formula, system, functional, remark, result
MoCp(CO)(NO) adsorbed on Mo(111), -, rev-vdW-DF2, -, C-O bond length within the adsorbate 1.34 Å; Mo-N bond length within the adsorbate 2.00 Å; N-O bond length within the adsorbate 1.39 Å
SiHOCH(CH2N(CH3)2)(CH3) adsorbed on a nickel/silicon-terminated NiSi(111) slab, -, rev-vdW-DF2, the surface itself rearranges, C-O bond length within the adsorbate 1.45 Å; O-Si bond length within the adsorbate 1.91 Å; Si-H bond length within the adsorbate 1.51 Å
Ta(CO) adsorbed on Si-terminated TaSi2(10-12), -, rev-vdW-DF2, the surface itself rearranges, C-O bond length within the adsorbate 1.42 Å
CH3C(CH)O(ads) on RhAl(110) with Al/Rh termination, -, rev-vdW-DF2, -, C-O bond length within the adsorbate 1.35 Å
Co(CH2CHCH2)(CO) adsorbed on Co/Si-terminated CoSi2(110), -, rev-vdW-DF2, -, C-O bond length within the adsorbate 1.16 Å
Al(C2H5)2(dmap) adsorbed on Al-terminated θ-CuAl2(001), dmap: 1-dimethylamino-2-propoxide, rev-vdW-DF2, -, C-O bond length within the adsorbate 1.45 Å; longest C-N bond length within the adsorbate 1.49 Å
Nb(CO) adsorbed on Si-terminated NbSi2(10-12), -, rev-vdW-DF2, the surface itself rearranges, C-O bond length within the adsorbate 1.38 Å